amorphous-phase Ga₂O₃, Ga atom (bonded to 4 O; 3.29 Å from the defect) at interstitial H (charge -1; as H on metal; nearest metals Ga at 1.6 Å, Ga at 2.8 Å, Ga at 2.9 Å, Ga at 3.0 Å and Ga at 3.2 Å) by LAK on r2SCAN geometries (remark: such values missed their lab check; a learned potential made the glass; usually not the lowest form at this charge) → ⁷¹Ga quadrupole coupling constant (C_Q) 22.3 MHz
amorphous In-Ga-O with In:Ga = 1:5, Ga atom (bonded to 4 O; 3.83 Å from the defect) at an O vacancy holding two H (charge +2; as one H on metal and a hydroxyl; the missing O was bonded to 3 Ga; nearest metals Ga at 1.8 Å, Ga at 2.1 Å, Ga at 2.1 Å, Ga at 3.1 Å and Ga at 3.6 Å) by LAK on r2SCAN geometries (remark: such values missed their lab check; a learned potential made the glass) → ⁷¹Ga quadrupole coupling constant (C_Q) -18.9 MHz
amorphous Ga-Zn-O with Ga:Zn = 5:1, Ga atom (neighbours O at 1.81, 1.86, 1.94 and 2.18 Å; H at 1.68 Å; nearest metal Ga at 2.95 Å; 1.68 Å from the defect) at an O vacancy holding two H (charge +2; as one H on metal and a hydroxyl; the missing O was bonded to 3 Ga; nearest metals Ga at 1.9 Å, Ga at 2.0 Å, Ga at 2.1 Å, Zn at 3.0 Å and Ga at 3.1 Å) by DFT-r2SCAN (remark: such values missed their lab check; a learned potential made the glass) → ⁷¹Ga quadrupole coupling constant (C_Q) -26.1 MHz, electric field gradient asymmetry parameter 0.22
a-InGaZnO (In:Ga:Zn = 2:3:1), Ga atom (bonded to 4 O; 3.08 Å from the defect) at an O vacancy holding one H (charge -1; as H on metal; the missing O was bonded to 1 In, 1 Ga and 1 Zn; nearest metals In at 1.8 Å, Zn at 2.1 Å, Ga at 2.3 Å, In at 3.2 Å and In at 3.3 Å) by LAK on r2SCAN geometries (remark: such values missed their lab check; a learned potential made the glass; it may ionize in a larger cell; metals trap two of the electrons, and in HSE06 such forms are almost never as stable as charge +1; includes a lasting rearrangement of the glass) → ⁷¹Ga quadrupole coupling constant (C_Q) -16.2 MHz